DFT results

With HISS, we obtain for C12H4I4Te2S4 [P-1] a computed band gap of 1.55 eV. With rSCAN, we obtain for GaGe [F-43m] an average volume per atom of 23.5 Å³ per atom. Calculations on Cs4Rb2SbP [P-6m2] with PET-MAD-S 1.6 (machine-learned potential) yield a lowest zone-center optical phonon frequency (negative if imaginary) of 31.68 cm^-1. Calculations on Ga3Al3As2Sb4 [P3m1] (-0.8% biaxial strain in the (10-10) plane) with r²SCAN yield an average volume per atom of 26.9 Å³ per atom. With HSE06, we obtain for Hf2TiPd2Ni2Sb4 [Pm] (at 4 GPa) a computed band gap of 0.00 eV. With r2SCAN+D3(BJ), we obtain for ErSeI [Pmmn] (+1% biaxial strain in the (001) plane) (remark: not the ground state) a computed band gap of 0.26 eV. With LDA, we obtain for LiTiCoSn [F4̄3m] an average volume per atom of 13.3 Å³ per atom. Calculations on 2H-CuAlO₂ (uniaxially strained by +1.6% along [112̄0]) with PBEsol yield an effective mass of electrons of 0.67 m0. Calculations on Co6TaSi4 [P-6m2] with PBEsol yield an average volume per atom of 11.3 Å³ per atom. With HISS, we obtain for Ba₂Pt₄Sn₃Bi [P4̄m2] an average volume per atom of 24.5 Å³ per atom. With PBEsol, we obtain for LaCu₃Al₂ [P6/mmm] (at the lattice parameters of LaAg₃Al₂) an average DOS within approximately ±0.2 eV of the Fermi level of 0.545 states/eV per atom. With PET-OMAD-S (machine-learned potential), we obtain for AgTlSiSe₄ [I4̄] an elastic modulus C44 of 22.50 GPa, an isotropic Poisson ratio (VRH) of 0.258, a polycrystalline P-wave velocity of 2.999 km s⁻¹, a polycrystalline transverse sound velocity of 1.712 km s⁻¹ and a ΘD (elastic) of 193.2 K. Calculations on Pd₃Co₃Pt₂Ni₂ [P4mm] with TM yield an average DOS within approximately ±0.2 eV of the Fermi level of 1.055 states/eV per atom, a spin polarization ratio near the Fermi energy of -65.77 % and a maximum local spin moment of 1.973 Bohr magnetons. Calculations on TaMo₃Se₆Te₂ [Cm] with r2SCAN-L yield an average DOS within approximately ±0.4 eV of the Fermi level of 0.387 states/eV per atom. With HLE16, we obtain for SrIn₂CdCl₆ [R3] a relative permittivity εr (electronic contribution, averaged over directions) of 2.900, an orientationally averaged refractive index in the long-wavelength limit of 1.703 and a Δn (ne − no) of -0.023. Calculations on TaMnNi₂ [I4/mmm] with PBEsol yield a net magnetization of 0.56 μB per atom. With MACE-MPA-0 (machine-learned potential), we obtain for CaBi₃Fe₃TiO₁₂ [R3] (remark: without LO-TO splitting) a highest phonon wavenumber at q = 0 (without LO–TO splitting) of 686 cm^-1. With r²SCAN, we obtain for Cr₃FeCo₄ [Fmm2] an average volume per atom of 10.3 Å³ per atom. With AM05, we obtain for Au₂CuSb₄ [R3̄m] an average DOS within approximately ±0.2 eV of the Fermi level of 0.428 states/eV per atom. With PBEsol, we obtain for MnCuSi [Cm] (remark: doubtful) an average Cu-site bond length (8 nearest neighbors) of 2.488 angstrom. With PBEsol, we obtain for IrCo₃Ag [R3m] an average volume per atom of 12.6 Å³ per atom. With PBEsol, we obtain for HfCuSi [P6₃/mmc] an average DOS within approximately ±0.2 eV of the Fermi level of 0.349 states/eV per atom. With PBEsol, we obtain for ZrWO₄ [I4₁/amd] a K0 of 287 GPa. Calculations on Pd₂CuGa [P4/mmm] (+1.6% isotropic strain within the (001) plane) with PET-OMat-S (machine-learned potential) (remark: without LO-TO splitting) yield a highest phonon wavenumber at q = 0 (without LO–TO splitting) of 210 cm^-1. With PBEsol, we obtain for PdTe [Fm3̄m] (under biaxial strain of +1.5% in the (001) plane, other dimensions fixed) an average DOS within approximately ±0.2 eV of the Fermi level of 0.631 states/eV per atom, a Fermi-surface average of vF of 9.307 10⁵ m/s, a total energy per atom referenced to zero strain of 7.742 meV/atom and an avg. in-plane stress (+ = tension) of 3.803 GPa. Calculations on WP2 [Cmc21] (+1.2% shear strain between [100] and [001]) with PET-MAD-S 1.6 (machine-learned potential) yield a total energy per atom referenced to zero strain of 0.978 meV/atom and a shear stress τ of 1.787 GPa. With r2SCAN+rVV10, we obtain for Sn₂ZrS₄Te₂ [P3̄m1] an average DOS within approximately ±0.2 eV of the Fermi level of 0.252 states/eV per atom. With PBEsol, we obtain for InAlPAs [Pmm2] (uniaxially strained by +3% along [001]) a computed band gap of 0.89 eV. Calculations on Mg₂Y₆N [Fm3̄m] with PBEsol yield an average DOS within approximately ±0.2 eV of the Fermi level of 1.193 states/eV per atom, a Voigt–Reuss–Hill shear modulus of 33.11 GPa, a Young's modulus E in the Hill approximation of 82.18 GPa, an elastic modulus C11 of 85.21 GPa, an elastic modulus C12 of 36.75 GPa and an elastic modulus C44 of 40.81 GPa. With r²SCAN, we obtain for SnGeSeTe [R3m] (-2% isotropic strain within the (101̄0) plane) an average volume per atom of 27.4 Å³ per atom. With LDA, we obtain for ScAsO₃ [R3m] (remark: without LO-TO splitting) a highest phonon wavenumber at q = 0 (without LO–TO splitting) of 747 cm^-1. Calculations on CrPt₂In [P4/mmm] (+2.4% isotropic strain within the (001) plane) with LDA yield a net magnetization of 0.00 μB per atom.